Computed values

DFT-HSE06 run on MgCdSe₂ (I4₁/amd) finished: highest phonon frequency at q = 0 for the cell used in the calculation = 214.3 cm^-1
r2SCAN+D3(BJ) run on La₂TeSeCl₂ (Pmm2) finished: highest phonon frequency at q = 0 for the cell used in the calculation = 213.9 cm^-1
DFT-r2SCAN run on Ba3CaH4N4 (I4mm) finished: highest phonon frequency at q = 0 for the cell used in the calculation = 3345 cm^-1
PET-MAD-S 1.6 (machine-learned potential) run on SbGa₃Se₄TeS (Cm) finished: highest phonon frequency at q = 0 for the cell used in the calculation = 325.6 cm^-1